## LiMn4Ge3Te8 (P4mm)
r2SCAN results
E_form: -0.39 eV per atom

## InGaS₂ (Pmn2₁, No. 31)
r2SCAN+rVV10 results
mass density: 4.70 g/cm3
energy above the lowest-energy combination of other phases: 47 meV atom⁻¹
cohesive energy E_c: 3.65 eV per atom

## BiVO₃ (P2₁/c, No. 14)
r2SCAN+U results
lowest optical phonon frequency at Γ: 30 cm⁻¹

## MgBeGe₂As₄ (I4̄, No. 82)
r2SCAN results
E_form: -0.26 eV per atom

## HgGa₂S₂ (R3̄m, No. 166)
HSE06 results
theoretical band gap E_g: 0.55 eV

## chalcopyrite CuBTe₂
r2SCAN results
theoretical minimum direct band gap: 1.43 eV

## MgAl2SiAs4 (I-4)
HSE06 results
theoretical minimum direct band gap: 1.85 eV
theoretical E_g^SOC: 1.73 eV

## NaGa₃SnP₄(011̄6) surface (P3m1, No. 156)
r2SCAN results
remark: may be polar
specific surface energy: 0.80 J m-2

## Nb₃N₄ (Pm3̄m, No. 221)
a learned potential results
relative energy of the lowest competing CSP structure (this crystal = 0, both MLIP-relaxed): -68 meV atom⁻¹

## MnFe2B4 (Immm)
r2SCAN results
atomic volume: 7.9 A^3/atom

## Ca₂Fe₃Sb(PO₄)₆ (R3, No. 146)
r2SCAN+U results
E_form: -2.44 eV per atom

## LuTiTaO₆(0 0 1) surface (P2₁/c, No. 14)
r2SCAN results
specific surface energy: 1.24 J m-2

## ScMnFe4 (F-43m)
PBEsol results
ρ_ph(300 K) along the most conductive axis: 17.97 μΩ·cm
mean current spin polarization ⟨P⟩ (e-ph scattering only): 0.00 %
abs(mean current spin polarization), e–ph scattering only: 0.00 %
maximum current spin polarization in any direction (electron–phonon scattering only): 0.00 %

## CsRu₂P₂ (I4/mmm, No. 139)
r2SCAN, from the Fermi surface results
average Drude plasma frequency: 3.13 eV

## SnTa₂MoS₆ (P6₃22, No. 182)
PBEsol results
atomic volume: 20.1 A^3/atom

## Na₃Sc₂Se₃ (R3̄m, No. 166), spin-orbit: if heavy
phonons alone in r2SCAN, at 300 K results
resistivity due to phonon scattering at 300 K, calculated with the r2SCAN functional and any correction for spin-orbit interaction: 24.94 μΩ·cm
electron mean free path λ at 300 K (r2SCAN, with any SOC correction): 14.4 nm

## Mg₅Zn₂Se₇ (P3m1, No. 156)
r2SCAN with independent particles and G0W0's gap results
independent-particle electronic dielectric constant: 5.70
theoretical maximum solar cell efficiency for a film 500 nm thick: 11.1 %
α(589 nm): 0.72 per μm

## LiPdGe (P63/mmc)
r2SCAN results
magnetic moment: 0.00 Bohr magnetons per atom

## MgTe(112̄8) surface (P6₃/mmc, No. 194)
r2SCAN+rVV10 results
specific surface energy: 0.53 J m-2

## Zn₂AuGaTe₄ (I4̄2m, No. 121), temperature: 600, bands: hse06, carriers: holes, doping: 19
AMSET without the carriers' screening of phonons (r2SCAN's bands fitted to HSE06's, with spin-orbit coupling) results
hole mobility at 600 K (AMSET): 56 cm²/(V s)
AMSET-calculated p-type mobility at 600 K along the axis with the second-highest mobility: 55 cm²/(V s)
relative contribution of polar optical phonons to hole scattering in the pure crystal at 600 K: 92 %
intrinsic hole–polar-phonon scattering rate at 600 K: 59.8 per ps
hole mobility at p = 10¹⁹ cm⁻³ and 600 K (AMSET): 46 cm²/(V s)
AMSET-predicted p-type electrical conductivity at a carrier density of 10¹⁹ cm⁻³ and T = 600 K: 73 S/cm

## In2Te3 (P63mc)
optB86b-vdW results
mass density: 6.59 g/cm3
energy above the lowest-energy combination of other phases: 26 meV atom⁻¹
electronic DOS g(E_F): 0.35 per eV per atom
measured: In2Te3 (F-43m): density = 5.798 g/cm³ (X-ray)

## MnPd₅ (Cmmm, No. 65)
phonons alone in PBEsol, with the spins held in order, at 300 K results
phonon-limited electrical resistivity at 300 K: 9.33 μΩ·cm
electronic mean free path ℓ (300 K, phonon scattering only): 15.3 nm

## Mg₃As₂Te₂Se₄ (R3̄m, No. 166), temperature: 600, bands: hse06, carriers: electrons, doping: 19
r2SCAN's bands fitted to HSE06's (with spin-orbit coupling) results
E_g of the adopted band structure in HSE06 with spin-orbit interaction: 1.28 eV

## Ga₂O₂NCl₅ (P1̄, No. 2)
HSE06 results
theoretical band gap E_g: 2.92 eV